Calculated properties

Pd2InAl (space group Fm-3m) by r2SCAN -> volume 15.9 Å³/atom
intermetallic Pd6Cu2AgZn3 (space group P-1) by r2SCAN -> volume 14.3 Å³/atom
zirconium cobalt germanide ZrCo2Ge (space group Immm) by r²SCAN+rVV10 -> volume 13.6 Å³/atom
intermetallic Ag2Au (space group Immm) by r2SCAN -> volume 17.3 Å³/atom
Ir2Ni4In2BC (space group I4/mmm) by HSE06 -> volume 12.4 Å³/atom
intermetallic Ti3Mo3Al2 (space group Pmm2) by r2SCAN -> volume 15.7 Å³/atom
barium zirconium trisulfide (space group Cmmm) by PBEsol -> volume 24.5 Å³/atom
V3TiC2Ge2 (space group P3m1) by HSE03 -> volume 11.9 Å³/atom
CdTiTeO6 (space group P312) by PET-OMAD-S+D3(BJ) (machine-learned potential) -> volume 12.3 Å³/atom
intermetallic NbNiPt (space group C2/c) by r2SCAN -> volume 14.4 Å³/atom
Nb2VMoC4 (space group R3m) by HSE06 -> volume 10.2 Å³/atom
tantalum hemihydride (space group I41/amd) by PET-MAD-S 1.6 (machine-learned potential) -> volume 12.7 Å³/atom
intermetallic LaYNi2 (space group Pm) by HSE06 -> volume 21.3 Å³/atom
scandium indium oxide ScInO3 (space group Pmn21) by PBEsol -> volume 11.0 Å³/atom
YHfNO2 (space group I212121) by HSE06 -> volume 12.9 Å³/atom
Eu6STe5 (space group C2/m) by MACE-MPA-0 (machine-learned potential) -> volume 33.1 Å³/atom